Computed values

Ba₂Bi₂O₂Se₃ (space group No. 12) was studied in DFT-HSE06, where its theoretical E_g^dir equals 1.93 eV, its theoretical energy gap including spin-orbit interaction equals 1.42 eV and its theoretical minimum direct band gap with spin-orbit coupling equals 1.42 eV.
Ba2HfTaS6 (space group R-3m) was studied in DFT-r2SCAN, where its volume per atom equals 24.3 A^3/atom.
Ba₂AuF₆ (space group No. 64) was studied in DFT-r2SCAN, where its local magnetic moment on Au equals 0.56 Bohr magnetons.
Within DFT-r2SCAN, Zr₃Pd₄Bi₄ (space group No. 6) (remark: metallic, and in good metals electrons carry most of the heat) is found to have a bulk-to-shear modulus ratio of 3.29, a v_l of 3.46 km s⁻¹, a shear sound velocity of 1.61 km s⁻¹, a Debye-averaged speed of sound of 1.81 km s⁻¹, a Debye temperature θ_D of 191 K and a minimum phonon thermal conductivity of 0.46 W/(m K).
CoAlSi (space group No. 11) was studied in DFT-r2SCAN, where its unscreened free-electron (Drude) plasma energy equals 4.30 eV, its minimum Drude plasma frequency over polarization directions equals 4.04 eV, its energy of the lowest plasmon mode equals 19.49 eV, its percentage of solar radiation absorbed by an opaque slab equals 50 %, its luminous transmittance T_lum for a 10 nm thin film equals 36 % and its width of the hyperbolic frequency range equals 0.00 eV.
Within r²SCAN+rVV10, Ba₃Th₂ZrAs₆ (space group No. 12) is found to have a volume per atom of 30.0 A^3/atom.
Within DFT-r2SCAN, HoErAg₂Se₄ (space group No. 35) is found to have a ΔE(VB1–VB2) of 0.39 eV.
Within DFT-r2SCAN, Fe₃Rh₄Zn (space group No. 166) is found to have an ε″ (interband, 3 eV) of 21 and an ε″ (interband, 5 eV) of 6.1.